Simulation summary

| compound | symmetry | case | functional | remark | result |
|---|---|---|---|---|---|
| monoclinic In$_5$As$_4$Sb | Cm | neutral As vacancy (VAs) (site 1 of 2), 30-atom supercell | DFT (PBEsol) | - | theoretical energy of the lowest unoccupied state relative to the highest occupied state 0.000 eV |
| orthorhombic NiCN$_2$ | Cmcm | neutral antisite C on the Ni sublattice (CNi), 32-atom supercell | BEEF-vdW | - | theoretical energy of the lowest unoccupied state relative to the highest occupied state 0.164 eV |
| rhombohedral PbSnSSe | R3m | - | MVS | - | theoretical energy of the lowest unoccupied state relative to the highest occupied state 0.070 eV |
| B20 FeSi | - | Mo-for-Si substitution (MoSi), sublattice concentration 1/16 | r2SCAN+rVV10 | - | theoretical energy of the lowest unoccupied state relative to the highest occupied state 0.000 eV |
| SbP | R3m | - | r2SCAN+D3(BJ)-ATM | - | theoretical energy of the lowest unoccupied state relative to the highest occupied state 0.000 eV |
| tetragonal In$_6$GaN$_7$ | I$\bar{4}$m2 | - | rev-vdW-DF2 | - | theoretical energy of the lowest unoccupied state relative to the highest occupied state 0.000 eV |
| Sb2SeTe2 | P21/m | - | optB86b-vdW | - | theoretical energy of the lowest unoccupied state relative to the highest occupied state 0.169 eV |
| Rb2P3 | Fmmm | neutral P vacancy (site 2 of 2), 30-atom cell | HSE06 hybrid DFT | - | theoretical energy of the lowest unoccupied state relative to the highest occupied state 0.645 eV; total spin magnetic moment of the cell 1 μ_B; highest spin magnetic moment among all atomic sites 0.191 μ_B |
| B8N3P4As | Pmm2 | Zn substituting for B (site 1 of 6), 12.5% Zn | optPBE-vdW | - | theoretical energy of the lowest unoccupied state relative to the highest occupied state 0.000 eV |
| La3CrAlS7 | P63 | neutral S interstitial, 24-atom cell | HSE06 hybrid DFT | doubtful: the cells may differ in a second way, such as a distortion that only some of them made, so their differences needn't come from the stated change | theoretical energy of the lowest unoccupied state relative to the highest occupied state 1.654 eV |
| orthorhombic In$_3$GaAs$_4$ | Amm2 | - | r2SCAN meta-GGA | - | theoretical energy of the lowest unoccupied state relative to the highest occupied state 0.154 eV |
| CoGeTe | Pbca | neutral Ge interstitial, 24-atom cell | DFT-LDA | - | theoretical energy of the lowest unoccupied state relative to the highest occupied state 0.000 eV |
| In3Ga2Al2Sb7 | Cm | neutral Sb vacancy (site 5 of 7), 42-atom cell | DFT (PBEsol) | - | theoretical energy of the lowest unoccupied state relative to the highest occupied state 0.000 eV |
| orthorhombic CuSiO$_3$ | Pmma | - | HSE06 hybrid DFT | not the ground state | theoretical energy of the lowest unoccupied state relative to the highest occupied state 3.795 eV; highest spin magnetic moment among all atomic sites 0.751 μ_B |
| orthorhombic Cu$_2$CdSiS$_4$ | Pmn2$_1$ | Co-for-Cd substitution (CoCd), sublattice concentration 1/4 | DFT (PBEsol) | - | theoretical energy of the lowest unoccupied state relative to the highest occupied state 0.343 eV |
| tetragonal KSb$_4$F$_{13}$ | I$\bar{4}$ | neutral Sb vacancy (VSb), 36-atom supercell | DD-r2SCANH | - | theoretical energy of the lowest unoccupied state relative to the highest occupied state 4.816 eV; total spin magnetic moment of the cell 1 μ_B; highest spin magnetic moment among all atomic sites 0.184 μ_B |
| rhombohedral YCuF$_6$ | R$\bar{3}$ | neutral F vacancy (VF), 32-atom supercell | DD-PBE0 | - | theoretical energy of the lowest unoccupied state relative to the highest occupied state 4.109 eV; total spin magnetic moment of the cell 7 μ_B; highest spin magnetic moment among all atomic sites 1.387 μ_B |
| orthorhombic CdHg$_4$Zn$_3$Te$_8$ | Cmm2 | - | DFT-LDA | - | theoretical energy of the lowest unoccupied state relative to the highest occupied state 0.000 eV |
| rhombohedral Ge$_4$Si$_7$C | R3 | neutral Si vacancy (VSi) (site 2 of 5), 24-atom supercell | r2SCAN meta-GGA | doubtful: the moment doesn't fit the electron count, so bands are partly filled on this k-mesh | theoretical energy of the lowest unoccupied state relative to the highest occupied state 0.000 eV |
| tetragonal Fe$_4$TiSi$_3$ | P4/mmm | P-for-Si substitution (PSi) (site 1 of 3), sublattice concentration 1/12 | DFT (PBEsol) | - | theoretical energy of the lowest unoccupied state relative to the highest occupied state 0.000 eV |
| delafossite AgInO2 | R-3m | Ru substituting for Ag, 1 in 7 | rVV10 | - | theoretical energy of the lowest unoccupied state relative to the highest occupied state 0.000 eV |
| orthorhombic AgRhF$_4$ | Cmmm | Pd-for-Rh substitution (PdRh), doped with 12.5% palladium | HSE06 hybrid DFT | - | theoretical energy of the lowest unoccupied state relative to the highest occupied state 1.148 eV; total spin magnetic moment of the cell 1 μ_B; highest spin magnetic moment among all atomic sites 0.778 μ_B |
| monoclinic In$_5$AlAs$_6$ | C2 | neutral antisite As on the In sublattice (AsIn) (site 4 of 5), 36-atom supercell | r2SCAN meta-GGA | - | theoretical energy of the lowest unoccupied state relative to the highest occupied state 0.000 eV |
| 15R-ZnS | - | Sb-for-S substitution (SbS) (site 4 of 5), doped with 20% antimony | DFT (PBEsol) | - | theoretical energy of the lowest unoccupied state relative to the highest occupied state 0.000 eV |
| CsTlI₄ | P2₁/c | - | DSH | - | theoretical energy of the lowest unoccupied state relative to the highest occupied state 3.009 eV |
| ZrTi2SnS8 | P2/m | neutral Sn-on-Ti antisite (site 2 of 2), 24-atom cell | SCAN+rVV10 | - | theoretical energy of the lowest unoccupied state relative to the highest occupied state 0.000 eV |
| Tl3In2I5 | C2/m | Cd substituting for In, 1 in 6 | r2SCANh | - | theoretical energy of the lowest unoccupied state relative to the highest occupied state 0.976 eV; total spin magnetic moment of the cell 1 μ_B; highest spin magnetic moment among all atomic sites 0.497 μ_B |
| monoclinic Pb$_2$SeTe | P2/m | S-for-Se substitution (SSe) (site 2 of 2), sublattice concentration 1/6 | TPSS | - | theoretical energy of the lowest unoccupied state relative to the highest occupied state 0.655 eV |
| CdZn3S3Te | P3m1 | - | HSE06 hybrid DFT | - | theoretical energy of the lowest unoccupied state relative to the highest occupied state 0.051 eV |
| MgCu2SnTe4 | I-42m | Pb substituting for Sn, 1 in 4 | r2SCAN0 | - | theoretical energy of the lowest unoccupied state relative to the highest occupied state 0.991 eV |
| monoclinic Mg$_2$CdHg$_4$Te$_7$ | Cm | Se-for-Te substitution (SeTe) (site 5 of 7), sublattice concentration 1/21 | r2SCAN meta-GGA | - | theoretical energy of the lowest unoccupied state relative to the highest occupied state 0.108 eV |
| rhombohedral Hf$_4$O | R$\bar{3}$ | neutral O vacancy (VO) (site 1 of 2), 30-atom supercell | DFT (PBEsol) | - | theoretical energy of the lowest unoccupied state relative to the highest occupied state 0.000 eV |